Task: estimate the ωB97X-D3(BJ) result for gaseous As(vinyl)3 (name: trivinylarsine).
Answer: center–ligand internuclear distance R(As–C) 1.940 Å, smallest ∠(C–As–C) 96 degrees and largest ∠C–As–C 98 degrees

Task: estimate the ωB97X-D3(BJ) result for gaseous As(iPr)Cl2⁺ (doublet, cation of: dichloro(isopropyl)arsine).
Answer: center–ligand internuclear distance R(As–C) 2.007 Å, center–ligand internuclear distance R(As–Cl) 2.086 Å, C-As-Cl bond angle (min.) 108 degrees, largest carbon–arsenic–chlorine bond angle 110 degrees and angle Cl-As-Cl 106 degrees